When lithium on the gallium site next to germanium on the gallium site in α-GaN (N↑ − N↓ equivalent to 1 μB at q = 0 and 0 μB at q = -1) is calculated with r2SCAN meta-GGA (remark: such energies were too low in their lab check), the vertical emission energy if radiative (electron capture at charge 0) is 1.44 eV and the vertical photoionization energy (hole release from charge 0) is 0.93 eV.